Calculated properties

Compound, Symmetry, System, Theory, Change in total magnetic moment of the cell on adding one O atom [Bohr magnetons]
A15 Nb3Bi, -, O in an interstitial position (O_i), r²SCAN, 0.00
hexagonal Zr2Sn, P63/mmc, O in an interstitial position (O_i), r²SCAN, 0.50
orthorhombic NbGe2, Fddd, O in an interstitial position (O_i), r²SCAN, 0.00
orthorhombic Sr2ZnO3, Immm, O self-interstitial (O_i), r²SCAN, 0.00